DFT results

LiClO4 (space group Cmcm)
functional: r2SCAN
magnetic moment: 0.00 Bohr magnetons per atom